First-principles data

At the r2SCAN level, AlN [P63mc] (wurtzite structure, in shear on (0001) along [2-1-10], other stresses relaxed) shows a smallest aluminum–nitrogen separation at maximum stress between atoms that were neighbours at zero strain of 1.86 Å and a d$_{max}$(Al–N) at peak stress over pairs that are neighbors at zero strain of 1.95 Å.